Computed values

## CuRuZr4 (Cmmm, orthorhombic)
r2SCAN results
ε2^inter(3 eV): 18
ε2^inter(5 eV): 12

## Sb2Br9 (P-3m1, trigonal)
r2SCAN+rVV10 results
EFG tensor eigenvalue Vzz for Sb: -0.14 ×10²¹ V/m²
ηQ(Sb): 0.00
Sb quadrupolar coupling magnitude: 1.89 MHz
Sb NQR frequency ν_NQR (highest line): 0.567 MHz

## Ru2CaBa3O9 (P-3m1, trigonal)
GW (G₀W₀@r2SCAN) results
calculated Eg (direct): 2.03 eV
quasiparticle renormalization factor Z at the VBM: 0.70
Z(CBM): 0.69

## GaZnZr2 (P4/mmm, tetragonal)
r2SCAN results
volume-specific absorption cross-section σ_abs/V of a small sphere in H₂O (400–700 nm): 15 μm²/μm³
volume-specific absorption cross-section σ_abs/V of a small sphere in H₂O (700–1350 nm): 5.9 μm²/μm³

## PdF4 (Fdd2, orthorhombic)
r2SCAN results
bandgap pressure coefficient αP: 7.5 meV/GPa
calculated slope of Eg versus the natural logarithm of volume: -0.25 eV
calculated V(∂Eg^dir/∂V): -0.49 eV
incompressibility K: 33.2 GPa

## Cd3MgBr8 (R-3m, rhombohedral)
r2SCAN+rVV10 results
average Mg Bader charge: 1.71 e
average Cd Bader charge: 1.08 e
average Br Bader charge: -0.62 e

## Y5Sc4 (P63/mcm)
r2SCAN results
D(EF): 1.02 per eV per atom

## C14H16N2O2S (P-1)
r2SCAN+rVV10 results
modulus of rigidity: 7.8 GPa
elastic modulus (E): 19.6 GPa
Poisson's ratio (μ): 0.26
calculated density: 1.47 g cm⁻³
incompressibility K: 13.0 GPa
universal elastic anisotropy (AU): 2.5

## Na2Mg2P3O9N (P213)
r2SCAN results
formation energy relative to the convex hull: 0.0 meV per atom
cohesive energy Ec: 5.22 eV/atom
calculated density: 2.91 g cm⁻³

## CaRhIn (Pnma)
r2SCAN results
ε2^inter(0.5 eV): 59
ε2^inter(0.75 eV): 43
ε2^inter(1 eV): 30
ε2^inter(1.25 eV): 24
ε2^inter(1.5 eV): 22
ε2^inter(2 eV): 16

## Pt3Ge (Cmcm, orthorhombic)
r2SCAN results
unscreened Drude plasma frequency ħω_p: 3.87 eV
lowest of the three principal unscreened plasma energies: 3.40 eV
lowest plasmon excitation energy: 22.80 eV
localised surface plasmon Q factor (−ε1/ε2) for 633 nm light: 0.13
solar absorptance of an opaque sample: 38 %
visible light transmittance of a 10 nm film: 22 %

## Y2BaSi3O10 (P21/m, monoclinic)
r2SCAN + spin-orbit coupling results
magnitude of the valence-band spin splitting: 0.00 meV
α (VB spin splitting): 0.00 eV Å
SOC-induced conduction-band spin splitting: 0.00 meV
conduction-band spin-splitting coefficient α: 0.00 eV Å